At the GGA-PBEsol level, charge-compensated La/Sc co-doped polar orthorhombic ZrO₂ (Pca2_1) with La on 3.12% and Sc on 3.12% of cation sites and vacancies on 1.56% of O sites (fully relaxed, one Zr₃₀LaScO₆₃ special quasirandom structure (SQS), single-domain, x_1 along the long axis and x_3 along P, with P referenced to fluorite) (remark: not checked against measurements) shows a piezoelectric strain coefficient d33 of -2.6 pm/V, a piezoelectric strain coefficient d31 of -1.7 pm/V, a piezoelectric strain coefficient d32 of -3.9 pm/V, a piezoelectric strain coefficient d15 of -3.1 pm/V, a piezoelectric strain coefficient d24 of 9.0 pm/V and a d33,f piezo coefficient of a clamped thin film (c-axis direction) of -4.40 pm/V.
According to r2SCAN+rVV10, charge-compensated Al/Ti co-doped polar orthorhombic Hf₀.₅Zr₀.₅O₂ (Pca2_1) with Al on 6.25% and Ti on 3.12% of cation sites and vacancies on 1.56% of O sites (fully relaxed, one Zr₁₅Hf₁₄Al₂TiO₆₃ special quasirandom structure (SQS), single-domain, x_1 along the long axis and x_3 along P, with P referenced to fluorite) (remark: not checked against measurements; uncertain, as one strain is very soft) has a piezoelectric strain coefficient d33 of -2.4 pm/V, a piezoelectric strain coefficient d31 of -6.8 pm/V, a piezoelectric strain coefficient d32 of -1.7 pm/V, a piezoelectric strain coefficient d15 of -6.8 pm/V and a piezoelectric strain coefficient d24 of 12.3 pm/V.
According to LDA, polar o-HfO₂ co-doped on the cation sublattice with Mg (3.12%) and Mo (3.12%) (fully relaxed, one Hf₃₀MgMoO₆₄ special quasirandom structure (SQS), single-domain, x_1 along the long axis and x_3 along P, with P referenced to fluorite) (remark: not checked against measurements) has a piezoelectric strain coefficient d33 of -2.4 pm/V, a piezoelectric strain coefficient d31 of -2.4 pm/V, a piezoelectric strain coefficient d32 of -1.7 pm/V, a piezoelectric strain coefficient d15 of -2.1 pm/V, a piezoelectric strain coefficient d24 of 8.0 pm/V and a d33,f piezo coefficient of a clamped thin film (c-axis direction) of -3.78 pm/V.
According to r²SCAN, polar orthorhombic (Pca21) Hf0.25Zr0.75O2 with Ba on 3.12% of the cation sites and compensating vacancies on 1.56% of the O sites (stress-free, one quasi-random Zr24Hf7BaO63 cell, single domain, axis 1 the long one and 3 along the polarization as counted from fluorite) (remark: not checked against measurements) has a piezoelectric strain coefficient d33 of -1.7 pm/V, a piezoelectric strain coefficient d31 of -3.9 pm/V, a piezoelectric strain coefficient d32 of -3.6 pm/V, a piezoelectric strain coefficient d15 of -4.2 pm/V, a piezoelectric strain coefficient d24 of 7.3 pm/V and a d33,f piezo coefficient of a clamped thin film (c-axis direction) of -3.89 pm/V.
At the r²SCAN level, polar orthorhombic (Pca21) ZrO2 with N on 1.56% of the anion sites and Cl on 1.56% of the anion sites (stress-free, Zr32O62NCl cell, single domain, axis 1 the long one and 3 along the polarization as counted from fluorite) (remark: not checked against measurements) shows a piezoelectric strain coefficient d33 of -1.9 pm/V, a piezoelectric strain coefficient d31 of -4.3 pm/V, a piezoelectric strain coefficient d32 of -3.1 pm/V, a piezoelectric strain coefficient d15 of -4.2 pm/V, a piezoelectric strain coefficient d24 of 8.5 pm/V and a d33,f piezo coefficient of a clamped thin film (c-axis direction) of -4.04 pm/V.
According to r2SCAN+rVV10, polar o-HfO₂ with 6.25% of the cations replaced by Li and 4.69% of the O sites left vacant as compensation (fully relaxed, one Hf₃₀Li₂O₆₁ special quasirandom structure (SQS), single-domain, x_1 along the long axis and x_3 along P, with P referenced to fluorite) (remark: not checked against measurements; uncertain, as one strain is very soft) has a piezoelectric strain coefficient d33 of -1.0 pm/V, a piezoelectric strain coefficient d31 of 6.9 pm/V, a piezoelectric strain coefficient d32 of -5.3 pm/V, a piezoelectric strain coefficient d15 of 8.4 pm/V and a piezoelectric strain coefficient d24 of 14.9 pm/V.
At the r²SCAN level, oxygen-deficient, lanthanum-doped HfO₂ in the polar Pca21 structure (compensating vacancies on 3.12% of O sites, dopants on 12.5% of cation sites and filling adjacent cation layers one by one along the c axis) (0 GPa, relaxed Hf₂₈La₄O₆₂ supercell, single domain, 1-axis on the long axis, 3-axis on the polarization vector as defined from cubic fluorite) (remark: not checked against measurements; the polar phase is strongly distorted) shows a piezoelectric strain coefficient d33 of -1.8 pm/V, a piezoelectric strain coefficient d31 of -0.8 pm/V, a piezoelectric strain coefficient d32 of -1.4 pm/V, a piezoelectric strain coefficient d15 of -0.1 pm/V, a piezoelectric strain coefficient d24 of 6.2 pm/V and a d33,f piezo coefficient of a clamped thin film (c-axis direction) of -2.60 pm/V.
At the LDA level, polar orthorhombic (Pca21) Hf0.5Zr0.5O2 with Y on 9.38% of the cation sites and V on 9.38% of the cation sites (stress-free, one quasi-random Hf13Zr13Y3V3O64 cell, single domain, axis 1 the long one and 3 along the polarization as counted from fluorite) (remark: not checked against measurements; uncertain, as one strain is very soft; functionals disagree widely) shows a piezoelectric strain coefficient d33 of -3.8 pm/V.